formula  system  theory  remark  result
bare Ru(0001)  reaction Mn(EtCp)2 → Mn(EtCp)* + EtCp* (Mn(EtCp)2 = bis(ethylcyclopentadienyl)manganese), 1.01 nm² cell, gas at 10 Pa  transition-state theory on optB88-vdW//r2SCAN+rVV10  r2SCAN+rVV10 missed its lab check on sticking probabilities; crowded by its periodic images; from a constrained structure, not a true saddle; the adsorbed molecule has a nearly broken bond; the gas's spin state is unsure; with estimated vibrations  base-10 logarithm of the per-site net rate in s⁻¹ at 150 °C, assuming no competing reactions 4.2; base-10 logarithm of the per-site net rate in s⁻¹ at 250 °C, assuming no competing reactions 4.2; base-10 logarithm of the per-site net rate in s⁻¹ at 350 °C, assuming no competing reactions 4.1; base-10 logarithm of the per-site net rate in s⁻¹ at 450 °C, assuming no competing reactions 4.1
bare TiN(100) surface  reaction [C4H11Si]* + Ru(tmm)(CO)3 → [C4H11Si]Ru(tmm)(CO)2* + CO (Ru(tmm)(CO)3 = tricarbonyl(trimethylenemethane)ruthenium) at a full inhibitor layer of butylsilane (bound by SiH3(nBu) → SiC4H11* + ½ H2; 5.6 per nm²), less one molecule per cell,, in-plane cell area 1.78 nm², pressure of the gas 10 Pa  transition-state theory on optB88-vdW//r2SCAN+rVV10  not checked against measurements; from a constrained structure, not a true saddle; the final products' energy is unknown; with estimated vibrations  base-10 logarithm of the per-site net rate in s⁻¹ at 150 °C, assuming no competing reactions -50.5; base-10 logarithm of the per-site net rate in s⁻¹ at 250 °C, assuming no competing reactions -41.3; base-10 logarithm of the per-site net rate in s⁻¹ at 350 °C, assuming no competing reactions -35.1
bare W(110) slab  reaction HfCl4 → HfCl3* + Cl* at a full inhibitor layer of acetone (bound by acetone → C3H5O* + ½ H2; 4.7 per nm²), less one molecule per cell,, in-plane cell area 1.48 nm², pressure of the gas 10 Pa  transition-state theory on optB88-vdW//r2SCAN+rVV10  not checked against measurements; a lower path may exist; from a constrained structure, not a true saddle; no saddle was found; the product can fall back, so it assumes a further step that takes 1 s; with estimated vibrations  base-10 logarithm of the per-site net rate in s⁻¹ at 150 °C, assuming no competing reactions -8.1; base-10 logarithm of the per-site net rate in s⁻¹ at 250 °C, assuming no competing reactions -9.3; base-10 logarithm of the per-site net rate in s⁻¹ at 350 °C, assuming no competing reactions -10.0
hydroxylated monoclinic HfO2(-111), with 2.3 terminal OH and 2.3 bridging OH per nm²  reaction C4H9S* → C4H8 + S* + H* at a full inhibitor layer of butanethiol (bound by BuSH + OH* → C4H9S* + H2O; 3.8 per nm²), 1.31 nm² cell  transition-state theory on optB88-vdW//r2SCAN+rVV10  r2SCAN+rVV10 missed its lab check on layers' densities and losses; the loss may only thin the layer; with estimated vibrations  base-10 logarithm of the per-site net rate in s⁻¹ at 150 °C, assuming no competing reactions -16.8; base-10 logarithm of the per-site net rate in s⁻¹ at 250 °C, assuming no competing reactions -11.1; base-10 logarithm of the per-site net rate in s⁻¹ at 350 °C, assuming no competing reactions -7.2; base-10 logarithm of the per-site net rate in s⁻¹ at 450 °C, assuming no competing reactions -4.3
a-SiO2 slab with 4.1 surface OH per nm²  reaction O-H* + Ru(EtCp)2 → O-Ru(EtCp)* + EtCpH (Ru(EtCp)2 = bis(ethylcyclopentadienyl)ruthenium) at a full inhibitor layer of octylphosphonic acid (bound by OctPO3H2 + OH* → PC8H18O3* + H2O; 4.1 per nm²), less one molecule per cell,, in-plane cell area 1.45 nm², pressure of the gas 10 Pa  transition-state theory on ωB97M-V//r2SCAN+rVV10  not checked against measurements; from a constrained structure, not a true saddle; one patch of a glass that a learned potential made; the reference layer relaxed to a lower form; the separated products may be too high; the slab has a lower form; with estimated vibrations  base-10 logarithm of the per-site net rate in s⁻¹ at 150 °C, assuming no competing reactions -36.1; base-10 logarithm of the per-site net rate in s⁻¹ at 250 °C, assuming no competing reactions -29.9; base-10 logarithm of the per-site net rate in s⁻¹ at 350 °C, assuming no competing reactions -25.6
bare Mo(110)  reaction MoF6 → MoF4* + F* + F* at a full inhibitor layer of 3-hexyne (bound by hexyne → C6H9* + ½ H2; 3.3 per nm²), 1.54 nm² cell, gas at 10 Pa  transition-state theory on rev-vdW-DF2//r2SCAN+rVV10  not checked against measurements; from a constrained structure, not a true saddle; other bonds change too; the adsorbed precursor is ionized, so this holds only at about one per cell; the inhibitors move aside, over an unknown barrier; the product can fall back, so it assumes a further step that takes 1 s; the top is only an upper limit; the top may be a constrained point on the way into the layer; with estimated vibrations  base-10 logarithm of the per-site net rate in s⁻¹ at 250 °C, assuming no competing reactions -6.8; base-10 logarithm of the per-site net rate in s⁻¹ at 400 °C, assuming no competing reactions -8.0; base-10 logarithm of the per-site net rate in s⁻¹ at 550 °C, assuming no competing reactions -8.7
bare Cu(100)  reaction [C6H5N]H* + Hf(NMe2)4 → [C6H5N]Hf(NMe2)3* + HNMe2 (Hf(NMe2)4 = tetrakis(dimethylamido)hafnium) at a full inhibitor layer of aniline (bound by aniline → C6H6N* + ½ H2; 3.9 per nm²), less one molecule per cell,, 1.01 nm² cell, gas at 10 Pa  transition-state theory on r2SCAN+rVV10  not checked against measurements; with estimated vibrations  base-10 logarithm of the per-site net rate in s⁻¹ at 150 °C, assuming no competing reactions -9.1; base-10 logarithm of the per-site net rate in s⁻¹ at 250 °C, assuming no competing reactions -8.4; base-10 logarithm of the per-site net rate in s⁻¹ at 350 °C, assuming no competing reactions -7.9
pristine cubic TaN(100), distorted  reaction MoO2(acac)2 → C10H13MoO6* + H* (by C-H scission, with the H going to the surface's N; MoO2(acac)2 = bis(acetylacetonato)dioxomolybdenum), in-plane cell area 1.54 nm², pressure of the gas 10 Pa  transition-state theory on optB88-vdW//r2SCAN+rVV10  r2SCAN+rVV10 missed its lab check on sticking probabilities; a structure isn't fully relaxed; crowded by its periodic images; its electronic state is in doubt; other bonds change too; the adsorbed molecule has a nearly broken bond; the ideal slab's distortion is peculiar to this cell; the product can fall back, so it assumes a further step that takes 1 s; with estimated vibrations  base-10 logarithm of the per-site net rate in s⁻¹ at 150 °C, assuming no competing reactions -5.6; base-10 logarithm of the per-site net rate in s⁻¹ at 250 °C, assuming no competing reactions -4.7; base-10 logarithm of the per-site net rate in s⁻¹ at 350 °C, assuming no competing reactions -4.1; base-10 logarithm of the per-site net rate in s⁻¹ at 450 °C, assuming no competing reactions -3.6
wurtzite CoO(0001) with 5.7 bridging OH per nm² (a model of cobalt's native oxide)  reaction C4H9O3P* + H* + H2O → BuPO3H2 + OH* at a full inhibitor layer of butylphosphonic acid (bound by BuPO3H2 → PC4H10O3* + H*; 2.8 per nm²), 1.40 nm² cell, gas at 10 Pa  transition-state theory on r2SCAN+rVV10  this method missed its lab check on layers' densities and losses; a higher saddle may lie on the way; an unconfirmed saddle; includes a rearrangement of the surface; other bonds change too; the loss may only thin the layer; with estimated vibrations  base-10 logarithm of the per-site net rate in s⁻¹ at 150 °C, assuming no competing reactions -14.5; base-10 logarithm of the per-site net rate in s⁻¹ at 250 °C, assuming no competing reactions -10.0; base-10 logarithm of the per-site net rate in s⁻¹ at 350 °C, assuming no competing reactions -6.9; base-10 logarithm of the per-site net rate in s⁻¹ at 450 °C, assuming no competing reactions -4.7
disordered RuO2 on Ru(0001) with an OH density of 3.8 nm⁻² (ruthenium native-oxide model)  reaction [C5H7O2]* + Ru(tmm)(CO)3 → [C5H7O2]Ru(tmm)(CO)2* + CO (Ru(tmm)(CO)3 = tricarbonyl(trimethylenemethane)ruthenium) at a full inhibitor layer of acetylacetone (enol) (bound by Hacac + OH* → C5H7O2* + H2O; 2.5 per nm²), in-plane cell area 1.57 nm², pressure of the gas 10 Pa  transition-state theory on r2SCAN+rVV10  not checked against measurements; one patch of a glass that a learned potential made; with estimated vibrations  base-10 logarithm of the per-site net rate in s⁻¹ at 150 °C, assuming no competing reactions -9.0; base-10 logarithm of the per-site net rate in s⁻¹ at 250 °C, assuming no competing reactions -7.5; base-10 logarithm of the per-site net rate in s⁻¹ at 350 °C, assuming no competing reactions -6.5
Si0.5Ge0.5(100) with Si-OH and Ge-H on every dimer, zigzagging between the two sides of the row  reaction O-H* + MoOCl4 → O-MoOCl3* + HCl, in-plane cell area 1.22 nm², pressure of the gas 10 Pa  transition-state theory on r2SCAN+rVV10  this method missed its lab check on sticking probabilities; an electron probably moves on adsorption; one random arrangement of the alloy  base-10 logarithm of the per-site net rate in s⁻¹ at 150 °C, assuming no competing reactions 2.8; base-10 logarithm of the per-site net rate in s⁻¹ at 250 °C, assuming no competing reactions 4.0; base-10 logarithm of the per-site net rate in s⁻¹ at 350 °C, assuming no competing reactions 4.1; base-10 logarithm of the per-site net rate in s⁻¹ at 450 °C, assuming no competing reactions 4.1
bare amorphous Al2O3  reaction Ru(PhEt)(Et-chd) → Ru(PhEt)* + Et-chd (Ru(PhEt)(Et-chd) = (1-ethyl-1,4-cyclohexadiene)(ethylbenzene)ruthenium), 1.11 nm² cell, gas at 10 Pa  transition-state theory on r2SCAN+rVV10  this method missed its lab check on sticking probabilities; a higher saddle may lie on the way; a lower path may exist; crowded by its periodic images; includes a rearrangement of the surface; one patch of a glass that a learned potential made; the saddle may be that of another motion  base-10 logarithm of the per-site net rate in s⁻¹ at 150 °C, assuming no competing reactions -6.8; base-10 logarithm of the per-site net rate in s⁻¹ at 250 °C, assuming no competing reactions -2.5; base-10 logarithm of the per-site net rate in s⁻¹ at 350 °C, assuming no competing reactions -1.2; base-10 logarithm of the per-site net rate in s⁻¹ at 450 °C, assuming no competing reactions -0.9